Compound  Symmetry  System  Method  Remark  Result
CoSn  P21/c, monoclinic  -  GGA-PBEsol  doubtful: the average over energy may be far from the value at the Fermi level itself, and can even change the other way  density of states N(E) averaged over approximately EF ± 0.4 eV 0.540 states/eV per atom
BaSr3La2O6  C2, monoclinic  -  vdW-DF3-opt1  -  density of states N(E) averaged over approximately EF ± 0.4 eV 0.254 states/eV per atom
In4Sn4Bi3Sb  P-43m, cubic  under an applied pressure of 0.5 GPa  HSE  doubtful  density of states N(E) averaged over approximately EF ± 0.4 eV 0.230 states/eV per atom
HfV  Pm-3m  spins parallel  OFR2  -  density of states N(E) averaged over approximately EF ± 0.4 eV 0.982 states/eV per atom; spin polarization near the Fermi level -26.22 %; largest local spin magnetic moment μ_spin 1.991 μB